Simulation summary

With GGA-PBEsol, we obtain for In<sub>2</sub>GaP<sub>3</sub> (indium gallium phosphide) (I-4m2) (-2% equibiaxial strain in (110)) a volume of 23.1 Å³/atom. Calculations on YLuO<sub>3</sub> (yttrium lutetium oxide) (P3m1) with SevenNet-l3i5 (machine-learned potential) yield a shear modulus (Hill average) of 35.35 GPa, a Young's modulus (Hill average) of 98.07 GPa, an elastic constant C11 of 251.3 GPa, an elastic constant C12 of 148.5 GPa, an elastic constant C13 of 96.31 GPa and an elastic constant C33 of 169.3 GPa. With PBE+D3, we obtain for xanthoconite Ag<sub>3</sub>AsS<sub>3</sub> (under uniaxial strain of -3% in the [001] direction) a mean electron mass of 1.06 m_e. With DFT-LDA, we obtain for NbW<sub>2</sub>MoSe<sub>8</sub> (niobium tungsten molybdenum selenide) (Pmm2) (under uniaxial strain of -1.2% in the [001] direction) (remark: doubtful: the average over energy may be far from the value at the Fermi level itself, and can even change the other way) a density of states within about 0.4 eV of the Fermi level of 0.270 states/eV per atom.